amorphous mixed oxide of indium, gallium and zinc in the atomic proportions 1:3:6, Zn atom (bonded to 4 O at 1.90 to 2.15 Å), melt-quench model no. 5, without defects by r2SCAN with semicore states (remark: such values missed their lab check; a learned potential made the glass) → quadrupole coupling C_Q of ⁶⁷Zn 27.1 MHz
the product complex of the gas-phase ligand exchange Ti(CH3)Cl3 + Al(N(CH3)2)3 → Ti(N(CH3)2)(CH3)Cl2 + Al(N(CH3)2)2Cl, singlet by PBE0-D3(BJ)//ωB97X-D3(BJ) (remark: not checked against measurements) → enthalpy at 298 K relative to the separated reactants -175.3 kJ/mol
model 2 of an amorphous SiO2 film on amorphous InGaZnO4, Si atom (bonded to 4 O at 1.62 to 1.65 Å; 2.8 Å from the defect's centre; 1.1 Å into the amorphous SiO2 from the interface) at an O vacancy with added H (charge +1; 1.0 Å into the amorphous InGaZnO4 from the interface) in a stack by PBEsol ΔSCF on HSE06 geometries (remark: atoms' shifts narrowly missed their lab check; one small model of the interface; includes a wider rearrangement of the stack; the frozen core made Si's shifts 12% too large in test molecules) → core-level Si 2p binding-energy shift (relative to the mean line inside the amorphous SiO2 without the defect) 0.51 eV, initial-state part of the Si 2p shift (relative to the mean line inside the amorphous SiO2 without the defect) 0.83 eV, final-state (screening) part of the Si 2p shift (relative to the mean line inside the amorphous SiO2 without the defect) -0.32 eV
amorphous mixed oxide of indium, gallium and zinc in the atomic proportions 3:1:2, O atom (bonded to 3 In and 1 Ga; 3.52 Å from the defect) at interstitial H (charge -1; as H on metal; nearest metals Zn at 1.7 Å, In at 1.9 Å, In at 2.2 Å, In at 2.8 Å and In at 3.2 Å) by LAK on r2SCAN geometries (remark: such values missed their lab check; a learned potential made the glass; usually not the lowest form at this charge) → quadrupole coupling C_Q of ¹⁷O 4.19 MHz
single Fe atom adsorbed at a close-packed step of V(110) by r2SCAN+rVV10 (remark: the adatom is metastable, as it's lower once it enters or rearranges the surface; functionals disagree on its spin) → energy at the step's foot relative to the terrace -0.478 eV
amorphous SiO2 with a surface OH density of 4.1 nm⁻², band of the O-C stretch of CH3 bonded to O (mixed with the bend of OH bonded to Si; the highest in wavenumber of 3 such; one mode per cell) at the reacting site before the step O-H* + O-Hf(OMe)3* → (O)2Hf(OMe)2* + MeOH (earlier: Hf(OMe)4 monomer binds at O-H and loses OMe as MeOH), slab model with a cell area of 1.5 nm² by PBEsol (remark: not checked against measurements; one small patch, and a learned potential made the glass) → infrared intensity (per cell, field normal to the surface) 6.5 km/mol
amorphous In-Ga mixed oxide with a molar In-to-Ga ratio of 1:2, In atom (bonded to 5 O at 2.07 to 2.23 Å), melt-quench model no. 4, without defects by r2SCAN with semicore states (remark: such values missed their lab check, which had only other elements; a learned potential made the glass) → quadrupole coupling C_Q of ¹¹⁵In -236 MHz
single Au adatom at a triangular-microfacet step edge (B step) on the (0001) face of Re by r2SCAN+rVV10 → energy at the step's foot relative to the terrace -0.455 eV
H2O + GeF(OH)2(GeH3) reaction yielding GeH4 + GeF(OH)3 in water, 1 M undissociated species in pure water, implicit solvent only by PBE0-D3(BJ)/SMD//B3LYP-D4 (remark: checked against only a few measurements) → Gibbs energy of reaction at 25 °C 8.3 kJ/mol
bare Ti(0001), Cl atom (bonded to 3 Ti of the surface) of the adsorbed product of the step MoCl5 → MoCl4* + Cl*, coverage 0.84 per nm² by PBEsol ΔSCF on r2SCAN+rVV10 geometries (remark: its lab check passed, but had no case like this; the product may have lower forms) → core-level Cl 2p3/2 binding energy (from the Fermi level, calibrated to one measured line) 199.65 eV
single Pt adatom on a bare wurtzite ZnO (10-10) slab by transition-state theory on r2SCAN+rVV10 (remark: this method missed its lab check on barriers; the adatom is metastable, as it's lower once it enters or rearranges the surface; the program warned about an electronic state) → rate per path of hopping in the second easiest direction (25 °C) 7.4e-11 s⁻¹, rate per path of hopping in the second easiest direction (100 °C) 2.5e-06 s⁻¹, rate per path of hopping in the second easiest direction (250 °C) 0.35 s⁻¹, rate per path of hopping in the second easiest direction (400 °C) 260 s⁻¹
wurtzite AlN, point defect Ag(Al), charge +1, spin 3/2, about C3v symmetry, nucleus: N with 3 Al at 1.88 to 1.90 Å and 1 Ag at 2.12 Å, 2.12 Å from the atom with the most spin, mean of 3 alike by HSE06 → principal ¹⁴N hyperfine value (smallest in size) -1.66 MHz, principal ¹⁴N hyperfine value (middle in size) -2.19 MHz, principal ¹⁴N hyperfine value (largest in size) 21.1 MHz, core-polarization part of the isotropic ¹⁴N hyperfine coupling -8.71 MHz
interstitial-mechanism diffusion of F along the Σ3 (111)/[1-10] symmetric tilt grain boundary of RhAl (CsCl type) by PBEsol (remark: not checked against measurements) → migration barrier (along [1-10]) 0.90 eV, migration barrier (along [11-2]) 0.90 eV, migration barrier in the easiest direction minus the bulk's 0.40 eV, migration barrier in the easiest direction minus the bulk's, plus the segregation energy -1.52 eV
S vacancy decorated with 2 F atoms in the interfacial region of amorphous HfO2 on monolayer WS2, d = 1.5 Å from interface 1 into ML WS2 by r2SCAN+rVV10 (remark: one site in one model; one charge is only metastable; a nearby site is lower; a lower state of another sort isn't counted; includes a wider rearrangement of the stack; the same calculation in HSE06 missed its lab check) → transition level above valence band of monolayer WS2 (-2/-3) 2.13 eV
substitutional Ti on the Al site at the Σ7(321)[-111] symmetric tilt grain boundary in CsCl-type RuAl, 1.0 solute atoms/nm² by RPBE (remark: not checked against measurements; the solute's site lies off the boundary plane) → segregation energy from the same sort of site in bulk RuAl (negative if bound) (most stable site) 0.04 eV
the reactant complex of the gas-phase oxidative addition NiCl2 + SiHCl3 → NiH(SiCl3)Cl2, triplet by PW6B95-D3(BJ)//ωB97X-D3(BJ) (remark: not checked against measurements) → enthalpy at 298 K relative to the separated reactants -31.7 kJ/mol
adsorbate-free Ru(0001) surface, ordered monolayer of the amine C18H39N (R-NH2 → RNH2*, R = octadecyl), 4.54 × 10¹⁴ molecules/cm², 2 per cell by r2SCAN+rVV10 on rev-vdW-DF2 geometries (remark: not checked against measurements) → reaction energy per molecule (from the uncoated surface and the gas, negative if favourable) -2.61 eV, work function of the uncoated surface 5.16 eV
periodic (001) heterostructure of alternating B1-phase MgO and ZnO layers, 2/2 cation-plane stacking, stress-free, P4/nmm, pseudocubic a ≤ b by r2SCAN+rVV10 (remark: this method missed its lab check) → soft-mode frequency along a 321 cm-1, soft-mode frequency along b 321 cm-1, soft-mode frequency along c 253 cm-1, soft-mode share of the ionic permittivity along a 0.80, soft-mode share of the ionic permittivity along b 0.80, soft-mode share of the ionic permittivity along c 0.34
an O vacancy near the interface of amorphous Al2O3 on monolayer WSe2, 5.5 Å into the amorphous Al2O3 from interface 2, at a site bonded to 3 Al by HSE06+D3(BJ) (remark: one site in one model; this method missed its lab check) → isotropic Al-27 hyperfine coupling of the atom with the most spin (charge state +1) 614.5 MHz
short-circuited Pt(111)/Hf0.5Zr0.5O2(111)/Pt(111) capacitor with the film in the ferroelectric Pca2_1 phase, 6 cation planes thick, ordered alloy, fcc Pt strained to fit the film, abrupt single-domain model, polarization counted from cubic fluorite, polarized from bottom to top, with one O vacancy just under cation plane 2 from the bottom (by its place in the cubic fluorite), on a site that is fourfold in the bulk, one per 45 Å², neutral cell by r2SCAN+rVV10 (remark: not checked against measurements; an electrode reconstructed) → distance from the emptied site to the nearest Zr (after relaxation) 2.23 Å, distance from the emptied site to the nearest O (after relaxation) 1.79 Å, distance from the emptied site to the nearest Hf (after relaxation) 2.07 Å
the gas-phase dissociative electron attachment e⁻ + CrCp(CO)2(NO) → CrCp(CO)(NO)⁻ + CO by B2GP-PLYP-D3(BJ)//ωB97X-D3(BJ) (remark: not checked against measurements; the double hybrid and the other functionals disagree) → thermochemical threshold energy at 0 K 3.05 eV
the reaction Si2H6* + F* → SiH3SiH2* + HF* on Si-terminated MnP-type RhSi(011) (axes b < a < c) precovered with 10.1 F per nm², 1.58 nm² cell by r2SCAN+rVV10//rev-vdW-DF2 (remark: the same calculation in rev-vdW-DF2 missed its lab check on clean surfaces' barriers; the layer has a lower arrangement that the search missed; the barrier may be too high, as the path starts above the reactants' lowest state; the surface itself rearranges; the layer rearranges into a lower form than its reference; may include a further rebuilding of the surface; a lower path, on which other bonds change too, may exist; the clean surface was searched harder than the layer; the clean surface's value is doubtful) → energy of the transition state less that on the clean surface, both relative to the gas 2.23 eV
the reaction [CH3][N]1[SiH]2[N]([CH3])[C]12[CH3]* → cyclo[C(CH3)N(CH3)SiHN(CH3)]* on Co(0001) by rev-vdW-DF2 (remark: not checked against measurements) → reaction energy (each species adsorbed separately) 0.26 eV
AlSb (F-43m), H on Sb's site, neutral, H relaxed off the site, like an interstitial beside a vacancy by r2SCAN → distance from H to Al (the nearest Al among the neighbors of H and of its starting site) 1.60 Å, distance from H to Al (the 2nd to 3rd nearest Al among the neighbors of H and of its starting site) 2.96 Å, distance from H to Sb (the 2 nearest Sb among the neighbors of H and of its starting site) 3.50 Å, distance from H to Al (the 4th nearest Al among the neighbors of H and of its starting site) 3.50 Å
hydroxylated hexagonal La2O3(0001) with a surface OH concentration of 10.0 × 10¹⁴ cm⁻², adsorbed product of the step O-H* + AlMe3 → O-AlMe2* + CH4, adsorbed at a surface density of 0.83 × 10¹⁴ per cm² by r2SCAN on r2SCAN+rVV10 geometries (remark: one of several forms of this termination; the surface is metastable, as it has a lower form; the product may have lower forms) → shift of the vacuum level by the adsorbate (relative to the adsorbate-free surface) 0.65 eV
reaction Si2Cl6* → SiCl2SiCl3* + Cl* on Si-terminated PtSi(011) (axes b < a < c) precovered with 3.8 CH3 per nm², periodic surface cell of 1.58 square nanometres by optB88-vdW//rev-vdW-DF2 (remark: the same calculation in rev-vdW-DF2 missed its lab check on clean surfaces' barriers; DFT didn't follow the whole path) → activation barrier from the adsorbed reactant 0.46 eV, energy of the transition state relative to the gas-phase reactant -0.33 eV, energy of the transition state less that on the clean surface, both relative to the gas -0.11 eV
θ-Al2O3 (C2/m), N on O's site next to Si on Al's site, charge +1, spin 1/2, on the Al site with 4 O at a mean 1.77 Å and the O site with 3 Al at a mean 1.79 Å, about C1 symmetry, nucleus: O with 3 Al at 1.76 to 1.86 Å, 2.89 Å from the atom with the most spin by r2SCAN on HSE06 geometries (remark: in a test radical the isotropic part was over 25% off the all-electron value) → isotropic ¹⁷O hyperfine coupling a -3.73 MHz, axial ¹⁷O hyperfine coupling b (A∥ = a + 2b) -4.54 MHz
amorphous Al2O3 with one added Ta atom, q = +2 e, Fermi level in mid-gap, arithmetic mean over the global-minimum sites of the cells by r2SCAN+rVV10 on r2SCAN geometries (remark: not checked against measurements; a learned potential made the glass) → solution energy (against bulk Ta) 1.64 eV, solution energy (against a free Ta atom) -6.66 eV
β-Si3N4(0001) (6.0 OH/nm², 6.0 NH/nm²) after uptake of 5.3 HF/nm², in-plane supercell area: 1.50 nm2 by r2SCAN+rVV10 (remark: a rebuilt layer, which a real surface needn't reach; from a provisional projection; the starting surface has a lower form) → mean ICOHP of the intact back bonds to N before the modification (surface Si bonded to 1 F of the added atoms) -8.11 eV, mean ICOHP of the intact back bonds to N after the modification (surface Si bonded to 1 F of the added atoms) -8.42 eV
2 H added to a Zn vacancy near the interface of a-HfO2 deposited on a-InGaZn4O7, 2.2 angstroms inside the InGaZn4O7 (amorphous) from interface 1 by HSE06 (remark: one site in one model; the defect moves or rebonds away from this site; includes a wider rearrangement of the stack; the passivant doesn't stay bonded at the defect; binding against interstitial H probably comes from the glass's unlike sites, not an attraction; not checked against measurements) → binding energy (positive if bound) relative to 2 separate atoms of interstitial H 5.8 Å into the amorphous InGaZn4O7 (Fermi level at mid-gap of amorphous InGaZn4O7) 1.63 eV
N2H4* → NH2NH* + H* on ethylbenzene-precovered Mo(321) (1.2 molecules/nm²), 1.67 nm² cell, PhEt: ethylbenzene by RPBE//rev-vdW-DF2 → activation barrier from the adsorbed reactant 0.61 eV, reverse activation barrier from the separately adsorbed products 1.71 eV
the gas-phase ligand exchange Sb(N(CH3)2)3 + Si2H6 → SbH(N(CH3)2)2 + CH3N(CH3)SiH2SiH3 by PBE0-D3(BJ)//ωB97X-D3(BJ) (remark: not checked against measurements) → reaction enthalpy at 298 K -26.0 kJ/mol